DFT results

1. HF on non-crystalline SiO$_{2}$ with 2.1 O–SiMe3 and 2.1 OH per nm², molecular adsorbate, areal density 0.69 nm⁻²: HSE06-D3//r²SCAN+rVV10 (remark: not checked against measurements; distant slab atoms move, so it may depend on the cell's size; one small patch, and a learned potential made the glass; the surface is metastable, as it has a lower form) adsorption energy (negative if bound) -0.53 eV
2. 1,2,4-triazole adsorbed on Si(100)-(2×1), with one Cl on each dimer atom, molecular adsorbate, areal density 0.85 nm⁻²: r²SCAN+rVV10 (remark: not checked against measurements) adsorption energy (negative if bound) -0.28 eV